Calculated properties

We ran Boltzmann transport with scattering in proportion to the density of states (r2SCAN's bands fitted to HSE06's, with spin-orbit coupling) on tetragonal CuMgAs in I-4c2, no. 120 (temperature: 600, bands: hse06, doping: 21) and found that its Seebeck coefficient with 10²¹ electrons per cm³ at 600 K, with scattering in proportion to the density of states is -20 μV/K and its Seebeck coefficient with 10²¹ holes per cm³ at 600 K, with scattering in proportion to the density of states is 72 μV/K.
We ran Boltzmann transport with scattering in proportion to the density of states (r2SCAN's bands fitted to HSE06's, with spin-orbit coupling) on monoclinic Hf2KSbS6 in C2/m, no. 12 (temperature: 600, bands: hse06, doping: 21) and found that its Seebeck coefficient with 10²¹ electrons per cm³ at 600 K, with scattering in proportion to the density of states is -135 μV/K and its Seebeck coefficient with 10²¹ holes per cm³ at 600 K, with scattering in proportion to the density of states is 143 μV/K.